Task: estimate the r²SCAN+rVV10 result for one Na atom on free-standing monolayer 1H-WSe2 with two neighbouring Se vacancies in the upper face (remark: not checked against measurements).
Answer: through-sheet diffusion barrier from above, starting at the landing site 5.95 eV and Eb(bottom→top) through the sheet, referenced to the landing site 5.42 eV

Q: What does rev-vdW-DF2 on r²SCAN+rVV10 geometries give for atomic selenium (one atom) on freestanding 1L 1H-WS₂ with one vacancy in the top S sublayer (remark: r2SCAN+rVV10 missed the one such barrier measured; bonds of the sheet break open; the guest pulls one of the sheet's atoms from its place; the atom probably desorbs more easily than it passes; partly strain, at r2SCAN+rVV10's lattice constant)?
A: The barrier to pass through the sheet from where it lands (from above) is 8.13 eV and the barrier to pass through the sheet from where it lands (from below) is 4.35 eV.

Q: What does RPBE on r²SCAN+rVV10 geometries give for single Al atom on freestanding 1H-WSe₂ monolayer with two adjacent Se vacancies in the top Se layer (remark: not checked against measurements)?
A: The through-sheet diffusion barrier from above, starting at the landing site is 2.59 eV and the Eb(bottom→top) through the sheet, referenced to the landing site is 1.80 eV.

Task: estimate the r²SCAN+rVV10 result for one Ni atom on free-standing graphene with a single C vacancy (remark: not checked against measurements; leaving the opening costs more).
Answer: through-sheet diffusion barrier from where the atom lands 1.96 eV

Task: estimate the r²SCAN+rVV10 result for one Cs atom on suspended single-layer 1H-MoS₂ with two vertically aligned S vacancies, one per face (remark: not checked against measurements; assumes that the spin changes freely).
Answer: through-sheet diffusion barrier from where the atom lands 8.68 eV

Task: estimate the HSE06+rVV10 on r²SCAN+rVV10 geometries result for one Li atom on free-standing monolayer 1H-MoS2 with Re in place of one Mo (remark: not checked against measurements).
Answer: through-sheet diffusion barrier from where the atom lands 3.00 eV

Q: What does rev-vdW-DF2 on r²SCAN+rVV10 geometries give for a lone Ca atom on free-standing defective graphene with a two-atom vacancy (remark: not checked against measurements)?
A: The through-sheet diffusion barrier from where the atom lands is 3.25 eV.

Q: What does rev-vdW-DF2 on r²SCAN+rVV10 geometries give for single Au atom on free-standing monolayer 1H-MoSe₂ with a single Mo vacancy (remark: not checked against measurements; leaving the opening costs more)?
A: The through-sheet diffusion barrier from where the atom lands is 0.01 eV.